DFT results

a single Ag adatom on Co(0001) under 1.5% of biaxial tension by RPBE => nearest-neighbour distance to Co at the preferred adsorption site 2.66 angstrom, elevation above the unadsorbed surface's outermost atom at the energetically lowest site 2.21 angstrom, Bader charge at the lowest-energy site -0.03 e, size of the adatom's Hirshfeld spin moment at its lowest-energy binding site 0.00 μ_B, energy in the hcp hollow less that in the fcc hollow -0.007 eV